DFT results

Au self-diffusion along the Σ5 (310)[001] symmetric tilt grain boundary in fcc Au by r2SCAN (remark: this method missed its lab check) -> Au monovacancy formation energy 0.17 eV, self-interstitial formation energy in Au 0.71 eV